Computed values

formula & space group & system & theory & remark & activation energy for net-transport (non-tracer) diffusion of Re along the c axis at 300 °C [eV] & log10 of the mass-transport (non-tracer) diffusion coefficient of Re along the c axis in cm²/s at 100 °C & log10 of the mass-transport (non-tracer) diffusion coefficient of Re along the c axis in cm²/s at 300 °C & log10 of the mass-transport (non-tracer) diffusion coefficient of Re along the c axis in cm²/s at 400 °C & D$_0$ of Re for net transport (not tracer), ∥ c [cm²/s] & activation volume ΔV* of the net-transport diffusion coefficient of Re along c (not the tracer coefficient) [atomic volumes] \\
\hline
AlRe$_2$ & I4/mmm & Re-rich by 0.2 at.% & r²SCAN + transition-state theory with r²SCAN vibrations & this method missed its lab check on diffusion in compounds; a lower path may exist & 6.68 & -89.5 & -58.6 & -49.8 & 2 & 1.02 \\